Task: estimate the LDA result for RhNiAs(100) (space group P4/nmm) (3.6 Å thick).
Answer: average DOS within approximately ±0.2 eV of the Fermi level 0.848 states/eV per atom

Q: What does PBEsol give for the (11-20) surface of Si3GeSn2 (space group P3m1) (4.1 Å film, hydrogen-capped)?
A: The valence band maximum below the vacuum level is 5.0 eV.

Task: estimate the r²SCAN result for ilmenite-type NaNbO3(10-11) (space group R-3) (13.4 Å thick).
Answer: valence band maximum below the vacuum level 6.8 eV

Q: What does PBEsol give for the (110) surface of Ni2SiGe (space group Pmc21) (8.7 Å film)?
A: The specific surface energy is 1.6 J/m2.

Q: What does PBEsol give for a neutral platinum-on-copper antisite defect (next to 8 Al and 2 Ru) in RuPtCu2Al8 (space group C222) (calculated in a cell of 36 atoms)?
A: The average DOS within approximately ±0.4 eV of the Fermi level is 0.414 states/eV per atom.

Q: What does PBE give for In substituting for Ge (site 1 of 3) in Ge3Si3N8 (space group Cc) (1 in 6)?
A: The ΔE_sub is 2.9 eV.

Q: What does PET-OMAD-S (machine-learned potential) give for ordered Sn0.5Ge0.25Si0.25 (space group P3m1)?
A: The ΔEf is 0.1 eV per atom.

Q: What does PBEsol give for ordered NaO3I0.25Br0.75 (space group R3)?
A: The ΔEf is -0.8 eV per atom.

Q: What does PBE+D3(BJ) give for a free-standing 2D crystal of skippenite (Bi2Se2Te) (number of layers: 2)?
A: The electron affinity χ is 4.8 eV.

Task: estimate the PBE result for niobium at a substitutional site in face-centered cubic Co (1 out of 27) (remark: doubtful).
Answer: ΔE_sub 0.3 eV

Q: What does HSE06@PBE give for tetragonal ZrO2(100) (7.2 Å thick)?
A: The computed smallest valence-to-conduction band gap at the same k-point is 5.374 eV.
Experiment gives ZrO2 (tetragonal, P42/nmc) a smallest direct gap of 5.87 eV (film, nanostructure, 5 nm layers in Al2O3 nanolaminate, Al2O3 absorption subtracted, optical transmission and reflection).

Task: estimate the PBEsol result for oxygen-site nitrogen (3-fold site) in Zr2HfGeO8 (space group I-4) (1 out of 16).
Answer: lattice parameter a 5.016 Å, unit-cell edge length c 10.46 Å, ⟨d⟩ from the doped site to its 3 NNs 2.148 Å and relative change in volume per atom 1.424 %

Q: What does r²SCAN give for NbWSe4 (space group P-3m1)?
A: The average DOS within approximately ±0.4 eV of the Fermi level is 0.378 states/eV per atom.

Task: estimate the PBEsol result for Ti3AlO6 (space group R3).
Answer: average DOS within approximately ±0.4 eV of the Fermi level 0.561 states/eV per atom and energy relative to the composition-weighted average of Al2O3 and Ti2O3 in their R-3c forms 75.08 meV/atom

Task: estimate the PBE result for the neutral lithium interstitial in 2H-WSe2 (24-atom simulation cell, Se-rich chemical potentials) (remark: doubtful: it includes the strain energy of another functional's geometry).
Answer: E_form 0.2 eV

Task: estimate the vdW-DF-C09 result for a free-standing 2D crystal of ordered W0.5Mo0.5STe (space group Cm) (1 layer thick).
Answer: reciprocal of the direction-averaged inverse hole effective mass 5.259 mₑ

Q: What does SevenNet-0 (machine-learned potential) give for a neutral Se interstitial in Hf2TiSe6 (space group C2/m) (27-atom cell, from the pure elements) (remark: doubtful: it includes the strain energy of another functional's geometry)?
A: The E_form is 1.4 eV.

Task: estimate the rigid-ion Morse (force field) result for ZrSn3O8 (space group I-42m).
Answer: atomic volume 11 Å³ per atom

Task: estimate the MACE-MPA-0 (machine-learned potential) result for RuNbO4 (space group Cmmm) (remark: without LO-TO splitting).
Answer: highest-frequency Γ mode without LO–TO splitting 609 1/cm

Q: What does vdW-DF2 give for a neutral magnesium-on-lanthanum antisite defect in MgLaGa (space group P31m) (relative to the pure elements, supercell of 27 atoms) (remark: doubtful: it includes the strain energy of another functional's geometry)?
A: The E_form is 0.6 eV.

Task: estimate the PBE0@PBE result for a free-standing 2D crystal of ordered Hf0.5Zr0.5PtSe4.
Answer: electron affinity χ 4.1 eV

Task: estimate the PBEsol result for a free-standing 2D crystal of GeSb2SeTe3.
Answer: lattice parameter a 4.126 Å and thickness d from the bottommost to the topmost atom 10.64 Å

Task: estimate the PBE result for silicon-site boron in beta-Si3N4 (1 out of 12) (remark: doubtful: it includes the strain energy of another functional's geometry).
Answer: ΔE_sub 2.5 eV

Q: What does MACE-MPA-0 (machine-learned potential) give for a neutral gallium-site vacancy (site 2 of 5) in InGa5N6 (space group Pm) (relative to the pure elements, supercell of 24 atoms)?
A: The E_form is 6.9 eV.